Computed values

3C-SiC (F-43m) with Te on 3.12% of the C sites (1.5×10²¹ cm⁻³), periodic array of neutral dopants, at the undoped r2SCAN lattice, no spin-orbit coupling by DFT (r2SCAN) (remark: not checked against measurements) -> Fermi energy above the conduction band edge for jellium doping of the pure host to the same electron density 0.963 eV
ZnO (hexagonal, P63mc) with 2.78% Al occupancy on the Zn site (1.2×10²¹ cm⁻³), periodic array of neutral dopants, at the undoped r2SCAN lattice, no spin-orbit coupling by TASK on r²SCAN geometries (remark: not checked against measurements) -> Fermi energy above the conduction band edge for jellium doping of the pure host to the same electron density 1.150 eV
In₂O₃ (Ia-3) doped on O sites at an atomic ratio Cl/(Cl + O) = 4.17% (1.9×10²¹ cm⁻³), periodic array of neutral dopants, at the undoped r2SCAN lattice, no spin-orbit coupling by HSE06 on r²SCAN geometries (remark: not checked against measurements) -> Fermi energy above the conduction band edge for jellium doping of the pure host to the same electron density 1.774 eV
monoclinic Ga₂O₃ (β phase, C2/m) with a substitutional Si density of 9.5×10²⁰/cm³ (2.5% of the Ga lattice sites), periodic array of neutral dopants, site beside 4 O, at the undoped r2SCAN lattice, no spin-orbit coupling by DFT (r2SCAN) (remark: not checked against measurements) -> rigid-band Fermi level above the CBM of the pristine host at the same electron density 1.043 eV, g(EF) of the undoped host in the rigid-band model at equal electron concentration 1.7e+21 per eV per cm³
GaAs (F-43m) with Si on 6.25% of the Ga sites (1.4×10²¹ cm⁻³), periodic array of neutral dopants, at the undoped r2SCAN lattice, no spin-orbit coupling by DFT (r2SCAN) (remark: not checked against measurements; the sampled k-points may miss some valleys) -> EF − E_CBM 0.859 eV
InGaZnO4 (R3m) with F on 6.25% of the O sites (3.1×10²¹ cm⁻³), crystal with Ga and Zn in separate layers, periodic array of neutral dopants, site beside 1 Ga and 3 Zn, at the undoped r2SCAN lattice, site symmetry 3m, no spin-orbit coupling by DFT (r2SCAN) (remark: not checked against measurements; another form is close in energy, and other methods may prefer it) -> Fermi energy above the conduction band edge for jellium doping of the pure host to the same electron density 1.997 eV
Se-substituted GaAs (F-43m, 3.12% Se occupancy on the As site, 6.9×10²⁰ cm⁻³), periodic array of neutral dopants, at the undoped r2SCAN lattice, no spin-orbit coupling by LAK on r²SCAN geometries (remark: not checked against measurements; the sampled k-points may miss some valleys) -> Fermi energy above the conduction band edge for jellium doping of the pure host to the same electron density 0.592 eV
Se-doped InP (F-43m, 6.25% of P sites substituted, 1.2×10²¹ cm⁻³), periodic array of neutral dopants, at the undoped r2SCAN+rVV10 lattice, no spin-orbit coupling by LAK on r²SCAN geometries (remark: not checked against measurements; the sampled k-points may miss some valleys) -> EF − E_CBM 0.905 eV
In₂O₃ (Ia-3) doped on In sites at an atomic ratio Sn/(Sn + In) = 6.25% (1.9×10²¹ cm⁻³), periodic array of neutral dopants, site beside 6 O, at the undoped r2SCAN lattice, site symmetry -3, no spin-orbit coupling by HSE06 on r²SCAN geometries (remark: not checked against measurements; another form is close in energy, and other methods may prefer it) -> EF − E_CBM 1.775 eV
β-phase Ga₂O₃ (C2/m) at a doping level of 1.6×10²¹ cm⁻³ (Br substituting for 2.78% of the O atoms), periodic array of neutral dopants, site beside 3 Ga (1 of them tetrahedral), at the undoped r2SCAN lattice, no spin-orbit coupling by HSE06 on r²SCAN geometries (remark: not checked against measurements; forms that distort the whole host were lower) -> rigid-band Fermi level above the CBM of the pristine host at the same electron density 1.371 eV, g(EF) of the undoped host in the rigid-band model at equal electron concentration 2.2e+21 per eV per cm³
SiGe (F-43m) with P on 1.56% of the Si sites (3.7×10²⁰ cm⁻³), ordered alloy, periodic array of neutral dopants, at the undoped r2SCAN lattice, no spin-orbit coupling by LAK on r²SCAN geometries (remark: not checked against measurements) -> Fermi energy above the conduction band edge for jellium doping of the pure host to the same electron density 0.145 eV
heavily As-doped Si₃Ge (P-4m2) with 1.56% substitution on the Ge sublattice (1.9×10²⁰ cm⁻³), ordered alloy, periodic array of neutral dopants, at the undoped r2SCAN lattice, no spin-orbit coupling by TASK on r²SCAN geometries (remark: not checked against measurements; the sampled k-points may miss some valleys) -> Fermi energy above the conduction band edge for jellium doping of the pure host to the same electron density 0.269 eV
3C-SiC (F-43m) containing 1.5×10²¹ cm⁻³ of substitutional Te_Si (3.12% of the Si sublattice), periodic array of neutral dopants, at the undoped r2SCAN lattice, site symmetry -43m, no spin-orbit coupling by HSE06 on r²SCAN geometries (remark: not checked against measurements; another form is close in energy, and other methods may prefer it) -> Fermi energy above the conduction band edge for jellium doping of the pure host to the same electron density 1.010 eV
Ge-doped InGaZnO₄ (R3m, 6.25% of Zn sites, 7.7×10²⁰ cm⁻³), crystal with Ga and Zn in separate layers, periodic array of neutral dopants, at the undoped r2SCAN lattice, no spin-orbit coupling by TASK on r²SCAN geometries (remark: not checked against measurements) -> EF − E_CBM 1.341 eV
3C-SiC (F-43m) containing 3.0×10²¹ cm⁻³ of substitutional P_C (6.25% of the C sublattice), periodic array of neutral dopants, at the undoped r2SCAN lattice, no spin-orbit coupling by DFT (r2SCAN) (remark: not checked against measurements; the Fermi level is uncertain) -> EF − E_CBM 0.884 eV
In₂O₃ (Ia-3) doped on In sites at an atomic ratio Zr/(Zr + In) = 6.25% (1.9×10²¹ cm⁻³), periodic array of neutral dopants, site beside 6 O, at the undoped r2SCAN lattice, site symmetry 2, no spin-orbit coupling by TASK on r²SCAN geometries (remark: not checked against measurements; another form is close in energy, and other methods may prefer it) -> EF − E_CBM 1.482 eV
In2O3 (Ia-3) with W on 6.25% of the In sites (1.9×10²¹ cm⁻³), periodic array of neutral dopants, site beside 6 O, at the undoped r2SCAN lattice, site symmetry 2, no spin-orbit coupling by HSE06 on r²SCAN geometries (remark: not checked against measurements; another form is close in energy, and other methods may prefer it) -> EF − E_CBM 1.700 eV
ZnO (hexagonal, P63mc) with 2.78% In occupancy on the Zn site (1.2×10²¹ cm⁻³), periodic array of neutral dopants, at the undoped r2SCAN lattice, no spin-orbit coupling by TASK on r²SCAN geometries (remark: not checked against measurements) -> rigid-band Fermi level above the CBM of the pristine host at the same electron density 1.139 eV, g(EF) of the undoped host in the rigid-band model at equal electron concentration 2e+21 per eV per cm³
SnO2 (P42/mnm) with Ta on 6.25% of the Sn sites (1.7×10²¹ cm⁻³), periodic array of neutral dopants, at the undoped r2SCAN lattice, no spin-orbit coupling by TASK on r²SCAN geometries (remark: not checked against measurements; dopant states pin the Fermi level, so the carrier count is an estimate) -> rigid-band Fermi level above the CBM of the pristine host at the same electron density 1.278 eV, g(EF) of the undoped host in the rigid-band model at equal electron concentration 1.9e+21 per eV per cm³
In₂O₃ (Ia-3) doped on O sites at an atomic ratio H/(H + O) = 4.17% (1.9×10²¹ cm⁻³), periodic array of neutral dopants, at the undoped r2SCAN lattice, no spin-orbit coupling by TASK on r²SCAN geometries (remark: not checked against measurements) -> rigid-band Fermi level above the CBM of the pristine host at the same electron density 1.593 eV, g(EF) of the undoped host in the rigid-band model at equal electron concentration 2.4e+21 per eV per cm³
Hf-substituted InGaZnO₄ (R3m, 25% of the Ga sublattice, 3.1×10²¹ cm⁻³), crystal with Ga and Zn in separate layers, periodic array of neutral dopants, at the undoped r2SCAN lattice, no spin-orbit coupling by DFT (r2SCAN) (remark: not checked against measurements) -> rigid-band Fermi level above the CBM of the pristine host at the same electron density 1.979 eV, g(EF) of the undoped host in the rigid-band model at equal electron concentration 3.4e+21 per eV per cm³
SnO₂ (P42/mnm) doped on the O site at an atomic ratio F/(F+O) of 2.08% (1.1×10²¹ cm⁻³), periodic array of neutral dopants, at the undoped r2SCAN lattice, no spin-orbit coupling by DFT (r2SCAN) (remark: not checked against measurements) -> rigid-band Fermi level above the CBM of the pristine host at the same electron density 1.293 eV, g(EF) of the undoped host in the rigid-band model at equal electron concentration 1.8e+21 per eV per cm³
3C-SiC (F-43m) containing 1.8×10²¹ cm⁻³ of substitutional Bi_C (3.7% of the C sublattice), periodic array of neutral dopants, at the undoped r2SCAN lattice, no spin-orbit coupling by HSE06 on r²SCAN geometries (remark: not checked against measurements) -> Fermi energy above the conduction band edge for jellium doping of the pure host to the same electron density 0.745 eV
β-phase Ga₂O₃ (C2/m) at a doping level of 1.6×10²¹ cm⁻³ (Hf substituting for 4.17% of the Ga atoms), periodic array of neutral dopants, site beside 6 O, at the undoped r2SCAN lattice, site symmetry m, no spin-orbit coupling by LAK on r²SCAN geometries (remark: not checked against measurements) -> Fermi energy above the conduction band edge for jellium doping of the pure host to the same electron density 1.343 eV
Si3Ge (P-4m2) with P on 2.08% of the Si sites (7.5×10²⁰ cm⁻³), ordered alloy, periodic array of neutral dopants, site beside 4 Si, at the undoped r2SCAN lattice, site symmetry -42m, no spin-orbit coupling by LAK on r²SCAN geometries (remark: not checked against measurements; another form is close in energy, and other methods may prefer it) -> rigid-band Fermi level above the CBM of the pristine host at the same electron density 0.365 eV, g(EF) of the undoped host in the rigid-band model at equal electron concentration 4.4e+21 per eV per cm³
ZnO (hexagonal, P63mc) with 2.78% Ti occupancy on the Zn site (1.2×10²¹ cm⁻³), periodic array of neutral dopants, at the undoped r2SCAN lattice, no spin-orbit coupling by TASK on r²SCAN geometries (remark: not checked against measurements; the band is ill-defined, so it's taken as rigid; dopant states pin the Fermi level, so the carrier count is an estimate) -> EF − E_CBM 1.482 eV
ZnO (P63mc) with Br on 6.25% of the O sites (2.6×10²¹ cm⁻³), periodic array of neutral dopants, at the undoped r2SCAN lattice, no spin-orbit coupling by DFT (r2SCAN) (remark: not checked against measurements) -> Fermi energy above the conduction band edge for jellium doping of the pure host to the same electron density 1.785 eV
SnO2 (P42/mnm) with Cl on 1.56% of the O sites (8.6×10²⁰ cm⁻³), periodic array of neutral dopants, at the undoped r2SCAN lattice, site symmetry mm2, no spin-orbit coupling by LAK on r²SCAN geometries (remark: not checked against measurements; another form is close in energy, and other methods may prefer it) -> Fermi energy above the conduction band edge for jellium doping of the pure host to the same electron density 1.076 eV
ZnO (space group P63mc) with 2.08% Nb occupancy of the Zn sites (8.8×10²⁰ Nb atoms per cm³), periodic array of neutral dopants, at the undoped r2SCAN lattice, site symmetry m, no spin-orbit coupling by LAK on r²SCAN geometries (remark: not checked against measurements; another form is close in energy, and other methods may prefer it) -> Fermi energy above the conduction band edge for jellium doping of the pure host to the same electron density 1.442 eV
Ge-substituted GaAs (F-43m, 3.12% Ge occupancy on the Ga site, 6.9×10²⁰ cm⁻³), periodic array of neutral dopants, at the undoped r2SCAN lattice, no spin-orbit coupling by LAK on r²SCAN geometries (remark: not checked against measurements) -> rigid-band Fermi level above the CBM of the pristine host at the same electron density 0.593 eV, g(EF) of the undoped host in the rigid-band model at equal electron concentration 4.2e+21 per eV per cm³
Si-substituted InGaZnO₄ (R3m, 25% of the Ga sublattice, 3.1×10²¹ cm⁻³), crystal with Ga and Zn in separate layers, periodic array of neutral dopants, at the undoped r2SCAN lattice, no spin-orbit coupling by HSE06 on r²SCAN geometries (remark: not checked against measurements) -> Fermi energy above the conduction band edge for jellium doping of the pure host to the same electron density 2.116 eV
3C-SiC (F-43m) with N on 1.56% of the C sites (7.6×10²⁰ cm⁻³), periodic array of neutral dopants, at the undoped r2SCAN lattice, no spin-orbit coupling by TASK on r²SCAN geometries (remark: not checked against measurements) -> Fermi energy above the conduction band edge for jellium doping of the pure host to the same electron density 0.451 eV